DFT results

Within r²SCAN+rVV10, orthorhombic antipolar Hf0.5Zr0.5O2 (space group No. 61, Pbca) containing calcium on 3.12% of its cation sites and charge-balancing oxygen vacancies on 1.56% of its O sites (epitaxial constraint: polar phase (001), biaxial strain -3%, orientation of lowest energy for this phase, 1 SQS, Zr16Hf15CaO63) is found to have an effective coordination number of O of 3.4 and a mean bond length of O of 2.131 Å.